DFT results

Q: What does DFT-r2SCAN give for AuAgLa₆ (space group I4/mmm, No. 139)?
A: The formation energy is -0.30 eV per atom.

Task: estimate the DFT-r2SCAN result for GaZnLa₄N (space group Cmcm, No. 63).
Answer: formation energy -0.72 eV per atom

Task: estimate the DFT-r2SCAN result for TcTeS (space group F4̄3m, No. 216).
Answer: formation energy -0.59 eV per atom

Task: estimate the r2SCAN+rVV10 result for In₃SBr₇ (space group P3m1, No. 156).
Answer: formation energy -0.96 eV per atom

Task: estimate the DFT-r2SCAN result for SnCuLa (space group P6₃/mmc, No. 194).
Answer: formation energy -0.67 eV per atom

Task: estimate the r2SCAN+rVV10 result for C8H6Cu2I2N2 (space group P21/c).
Answer: formation energy -0.03 eV per atom

Task: estimate the DFT-r2SCAN result for Be₃YP₃ (space group R3̄, No. 148).
Answer: formation energy -0.78 eV per atom

Task: estimate the r2SCAN+rVV10 result for Mg4In3Bi4 (space group Immm).
Answer: formation energy -0.12 eV per atom

Task: estimate the DFT-r2SCAN result for PdCo₂FeN (space group P4/mmm, No. 123).
Answer: formation energy -0.10 eV per atom

Task: estimate the DFT-r2SCAN result for Al₂ZnSr₂ (space group Immm, No. 71).
Answer: formation energy -0.21 eV per atom

Q: What does r2SCAN+rVV10 give for NpAuCsTe₃ (space group Cmcm, No. 63)?
A: The formation energy is -1.02 eV per atom.

Q: What does r2SCAN+rVV10 give for Pt₃NiTe₈ (space group C2/m, No. 12)?
A: The formation energy is -0.38 eV per atom.

Q: What does r2SCAN+U give for KPuBr6 (space group R-3)?
A: The formation energy is -1.41 eV per atom.

Task: estimate the DFT-r2SCAN result for TaNb3V4O20 (space group Pm).
Answer: formation energy -2.75 eV per atom

Task: estimate the r2SCAN+rVV10 result for RbCeS2Cl (space group P21/m).
Answer: formation energy -2.04 eV per atom

Q: What does DFT-r2SCAN give for Ag₂SrSiF₈ (space group P2/m, No. 10)?
A: The formation energy is -2.85 eV per atom.